CsNa2BiBr6 (cesium sodium bismuth bromide) in No. 146, -2.4% equibiaxial strain in (0001) | WC | energy relative to the unstrained cell: 2.898 meV/atom | mean in-plane stress, positive in tension: -0.581 GPa
Pt-Pd compound Pt3Pd5 in No. 166, in the Pt3Ag5 lattice | r2SCAN | mean distance to the nearest neighbour: 2.822 Å | mean distance from the Pd site to its 12 nearest neighbours: 2.846 Å
lanthanum cobaltate in No. 74 | PBEsol | density of states within about 0.2 eV of the Fermi level: 0.537 states/eV per atom
CaZnSbH in No. 156 | PBEsol | mean electronic relative permittivity: 12.59 | long-wavelength refractive index (mean over directions): 3.548
lanthanum orthovanadate in No. 88, 1.5 GPa | SevenNet-0 (machine-learned potential) | enthalpy relative to the I41/amd structure: 7.010 meV/atom
BaV2PdO8 (barium vanadium palladium oxide) in No. 147, +1% equibiaxial strain in (11-20) | r2SCAN (remark: without LO-TO splitting) | highest zone-center phonon: 941 cm⁻¹
Ca2IrAgN in P4/mmm | r2SCAN | density of states within about 0.4 eV of the Fermi level: 0.368 states/eV per atom | highest zone-centre vibration of the computed cell: 901.7 cm⁻¹
Ag2CdVTe4 (silver cadmium vanadium telluride) in No. 121, uniaxial ε_[001] = -1.5%, ε⊥ = 0 | r2SCAN | density of states within about 0.2 eV of the Fermi level: 0.395 states/eV per atom | spin polarisation near the Fermi level: 82.61 % | largest spin moment on one atom: 1.598 μB | energy relative to the unstrained cell: 1.111 meV/atom | uniaxial stress, positive in tension: -0.752 GPa
Li5Br4F in No. 166 | AM05 | formation energy: -1.73 eV per atom
Hg-Cu compound HgCu in No. 187 | HSE06 | density of states within about 0.2 eV of the Fermi level: 0.246 states/eV per atom
CsZnAs (cesium zinc arsenide) in No. 194 | GAM | elastic constant C44: 10.54 GPa | Poisson's ratio (Hill average): 0.212 | longitudinal speed of sound in a polycrystal: 3.157 km/s | transverse speed of sound in a polycrystal: 1.909 km/s | elastic Debye temperature: 193.8 K
Pt3Pd3Ge2Si in P-6 | PET-OMAD-S (machine-learned potential) | shear modulus (Hill average): 47.92 GPa | Young's modulus (Hill average): 132.6 GPa | elastic constant C11: 269.0 GPa | elastic constant C12: 181.2 GPa | elastic constant C13: 158.8 GPa | elastic constant C33: 201.7 GPa